Formula; Symmetry; System; Theory; Remark; Result
4Hb-tantalum disulfide; -; (0001) in-plane biaxial strain of +1.5%, no out-of-plane cell relaxation; LDA; -; electronic density of states near the Fermi level (within about 0.4 eV) 0.550 states/eV per atom
CsCl-type cobalt monosilicide; -; ferromagnetically ordered; PBEsol; -; "electronic density of states near the Fermi level (within about 0.4 eV) 0.690 states/eV per atom; spin polarization P close to the Fermi level -37.54 %; largest local magnetic moment (spin contribution) 0.521 Bohr magnetons"
Mn2Pd3Al; P4mm; no spin; vdW-DF2; -; electronic density of states near the Fermi level (within about 0.4 eV) 1.420 states/eV per atom
trigonal GeIn4STe6; P-3m1; same cell size and shape as GeBi4STe6; rev-vdW-DF2; -; electronic density of states near the Fermi level (within about 0.4 eV) 0.424 states/eV per atom
monoclinic V3SnO8; P2; +1.5% isotropic strain within the (100) plane; r2SCAN; -; "electronic density of states near the Fermi level (within about 0.4 eV) 0.282 states/eV per atom; spin polarization P close to the Fermi level 99.75 %; largest local magnetic moment (spin contribution) 1.198 Bohr magnetons; elastic strain energy 4.360 meV per atom; mean biaxial stress (tension positive) 4.708 GPa"
NbSn3S5Se3; Cm; -; MS1; -; electronic density of states near the Fermi level (within about 0.4 eV) 0.306 states/eV per atom
tetragonal Ta8Ru3Zn; P4/mmm; pressure: 12 GPa; r2SCAN; -; electronic density of states near the Fermi level (within about 0.4 eV) 0.675 states/eV per atom
trigonal Mn2Ru3Zn; P-3m1; -; r2SCAN; doubtful; "electronic density of states near the Fermi level (within about 0.4 eV) 0.698 states/eV per atom; spin polarization P close to the Fermi level 38.16 %; largest local magnetic moment (spin contribution) 3.415 Bohr magnetons"
WZn12; Im-3; -; r2SCAN; -; electronic density of states near the Fermi level (within about 0.4 eV) 0.269 states/eV per atom
Cu2GeS3; Cm; Imm2 order; LDA; -; electronic density of states near the Fermi level (within about 0.4 eV) 0.128 states/eV per atom
trigonal Mo2CrRuN4; P3m1; P3m1-type order, 4% pairs of dissimilar atoms; HSE12s; -; electronic density of states near the Fermi level (within about 0.4 eV) 0.397 states/eV per atom
monoclinic Y5HfN6; C2/m; pressure: 5 GPa; r2SCAN+D3(BJ)-ATM+SOC; -; electronic density of states near the Fermi level (within about 0.4 eV) 0.118 states/eV per atom
cubic Mn2Co21B6; Fm-3m; -0.75% isotropic strain within the (001) plane; PBEsol; -; "electronic density of states near the Fermi level (within about 0.4 eV) 1.219 states/eV per atom; spin polarization P close to the Fermi level -18.04 %; largest local magnetic moment (spin contribution) 2.271 Bohr magnetons; elastic strain energy 1.323 meV per atom; mean biaxial stress (tension positive) -3.207 GPa"
PtSiGe; P42/mmc; -; r2SCAN; -; electronic density of states near the Fermi level (within about 0.4 eV) 0.306 states/eV per atom
tetragonal MgScCuZn; P42/mmc; -; PBEsol; -; electronic density of states near the Fermi level (within about 0.4 eV) 0.676 states/eV per atom
PbCa2CuSi2O8; P-3m1; -; MVS; -; "electronic density of states near the Fermi level (within about 0.4 eV) 0.183 states/eV per atom; spin polarization P close to the Fermi level -99.99 %; largest local magnetic moment (spin contribution) 0.754 Bohr magnetons"
monoclinic MoSn3S6Se2; C2/m; -; LDA; -; electronic density of states near the Fermi level (within about 0.4 eV) 0.559 states/eV per atom
tetragonal La2NiGa10; I4/mmm; -; SOGGA; -; electronic density of states near the Fermi level (within about 0.4 eV) 0.267 states/eV per atom
tetragonal HfNbF6; P4/mmm; P4/mmm-type order, 67% pairs of dissimilar atoms; r2SCAN; -; "electronic density of states near the Fermi level (within about 0.4 eV) 0.675 states/eV per atom; ΔE vs. Fm-3m order -1.795 meV per atom"
orthorhombic Y7Ni2TeSe; Imm2; -; SOGGA; -; electronic density of states near the Fermi level (within about 0.4 eV) 0.934 states/eV per atom
monoclinic GeCu3O4; Pc; same cell size and shape as SnCu3O4; PBEsol; -; "electronic density of states near the Fermi level (within about 0.4 eV) 0.501 states/eV per atom; spin polarization P close to the Fermi level -26.81 %; largest local magnetic moment (spin contribution) 0.276 Bohr magnetons"
monoclinic HfZrVS6; Cm; magnetic moments reversed on every other (001) plane; rVV10; -; "electronic density of states near the Fermi level (within about 0.4 eV) 0.422 states/eV per atom; largest local magnetic moment (spin contribution) 1.052 Bohr magnetons; energy relative to the ferromagnetically initialized configuration 2.80 meV per V atom"
trigonal Hf3SnSe3Te5; P3m1; pressure: 3 GPa; rMS-RPBEl; -; electronic density of states near the Fermi level (within about 0.4 eV) 0.247 states/eV per atom
orthorhombic MgFeO2; Pmmm; -; r2SCAN; -; "electronic density of states near the Fermi level (within about 0.4 eV) 0.423 states/eV per atom; largest local magnetic moment (spin contribution) 3.514 Bohr magnetons"
tetragonal ordered TaMo0.5W0.5Co4; P-4m2; -; r2SCAN; -; electronic density of states near the Fermi level (within about 0.4 eV) 1.520 states/eV per atom
trigonal Au2SnBi; P3m1; -; PBEsol; -; electronic density of states near the Fermi level (within about 0.4 eV) 0.398 states/eV per atom
monoclinic antimony arsenide; C2/c; -; r2SCAN+rVV10; doubtful: the cells may differ in a second way, such as a distortion that only some of them made, so their differences needn't come from the stated change; electronic density of states near the Fermi level (within about 0.4 eV) 0.160 states/eV per atom
monoclinic PbHgTe2; C2/m; -1.6% isotropic strain within the (010) plane; PBEsol; -; "electronic density of states near the Fermi level (within about 0.4 eV) 0.331 states/eV per atom; elastic strain energy 3.131 meV per atom; mean biaxial stress (tension positive) -0.995 GPa"
orthorhombic Mn3PtPdNi7; Pmmm; pressure: 3 GPa; LDA; -; "electronic density of states near the Fermi level (within about 0.4 eV) 1.209 states/eV per atom; spin polarization P close to the Fermi level 23.61 %; largest local magnetic moment (spin contribution) 3.046 Bohr magnetons"
monoclinic CrAgTe4; P2/m; -; PBEsol; -; "electronic density of states near the Fermi level (within about 0.4 eV) 0.445 states/eV per atom; largest local magnetic moment (spin contribution) 2.766 Bohr magnetons"
monoclinic Ti2Si2O7; C2/m; -; r2SCAN+SOC; -; "electronic density of states near the Fermi level (within about 0.4 eV) 0.282 states/eV per atom; largest local magnetic moment (spin contribution) 0.877 Bohr magnetons; maximum absolute m_orb over all atomic sites 0.009 Bohr magnetons"
trigonal TaW3SSe7; P3m1; uniaxial strain ∥ [11-20]: -1.5%, transverse dimensions constant; GFN1-xTB (tight binding); -; "electronic density of states near the Fermi level (within about 0.4 eV) 0.326 states/eV per atom; elastic strain energy 1.922 meV per atom; uniaxial stress (tension positive) -2.296 GPa"